Computed values

compound	system	functional	remark	result
SiO2 (amorphous, surface OH: 4.1 nm⁻²)	band of the Si-O stretch of O bonded to Hf and Si (mixed with the antisymmetric Hf-O stretch of O bonded to Hf and Si; Si-O stretch of OH bonded to Si; the lower in wavenumber of 2 such; one mode per cell) at the reacting site after the step O-H* + O-HfI3* → (O)2HfI2* + HI (earlier: HfI4 binds at O-H and loses I as HI), cell covering 1.5 square nanometres	PBEsol	one small patch, and a learned potential made the glass; the product may have lower forms	average bond length for the stretching mode 1.626 Å
slab of Si(110) whose top-layer atoms are each capped with one F	etch step (*Si)(*SiF)SiF2 + H2O(g) → (*Si)SiF2(OH) + *SiHF (H2O breaking the Si-Si chain bond; once the site has reacted with 1 F2), computational cell spanning 1.25 nm² in the surface plane	RPBE//r²SCAN+rVV10	not checked against measurements	E_ads of the reactant (negative if bound) -0.04 eV; relative energy of the product (separated reactants = 0) 0.17 eV; reaction energy E_rxn of product formation at the best site located, referenced to infinitely separated reactants 0.03 eV